DFT results

MoFeMn$_2$O$_6$ (P1) was studied in r2SCAN+U, where its formation enthalpy equals -1.89 eV per atom.

LiBiMo$_{2}$O$_{8}$ (I$\bar{4}$m2) was studied in DFT (r2SCAN), where its atomic volume equals 14.7 Å³/atom.

LiTlHfSe$_{3}$ (Cmcm) was studied in hybrid DFT (HSE06), where its calculated energy band gap equals 1.82 eV.

Within DFT-PBE, AlTaO$_{4}$ (C2) is found to have a ρ of 6.42 g/cm3, a decomposition energy ΔE$_{d}$ (compound minus competing phases) of 42 meV/atom and a cohesive energy per atom of 6.89 eV per atom. Measurements on AlTaO4 (alumotantite, Pbcn) find a density of 7.47 g/cm³.

Within r2SCAN+rVV10, RhSeI (P3m1) is found to have a net magnetic moment μ of 0.00 Bohr magnetons per atom.

W$_{2}$O$_{3}$Cl$_{4}$ (C2/m) was studied in r2SCAN+rVV10, where its bulk elastic modulus equals 41 GPa.

Within DFT-PBE, LuNi$_{5}$ (P6/mmm) is found to have a formation enthalpy of -0.32 eV per atom.

Within DFT (r2SCAN), Mn$_{2}$Zn (I4/mmm) is found to have a net magnetic moment μ of 0.00 Bohr magnetons per atom.